formula & space group & theory & energy above hull [meV/atom] & cohesive energy [eV/atom] & density [g/cm³] & formation energy with spin-orbit coupling [eV/atom] \\
\hline
Ac2MgMnS5 & Cmc21 & DFT (r2SCAN) & 2 & 5.00 & 5.50 & -2.025 \\